DFT results

hybrid DFT (HSE06) predicts that interstitial C near the interface of SiO2 on the polar faces of 4H-SiC (model 3) (4.8 Å into the amorphous SiO2 from interface 1, the Si face, (0001), of 4H-SiC against SiO2, bonded to 1 O + 1 Si at charge +2, bonded to 1 O + 2 Si at charge -2) (remark: one site in one model; one charge is only metastable; includes a wider rearrangement of the stack; the defect moves or rebonds away from this site; its depth differs with its charge; this method missed its lab check) has a transition level above valence band of 4H-SiC (+1/0) of -0.09 eV, a transition level below conduction band of 4H-SiC (+1/0) of 3.22 eV, a transition level above valence band of amorphous SiO2 (+1/0) of 2.57 eV, a transition level below conduction band of amorphous SiO2 (+1/0) of 4.90 eV, a transition level above valence band of 4H-SiC (0/-1) of 3.41 eV and a transition level below conduction band of 4H-SiC (0/-1) of -0.27 eV.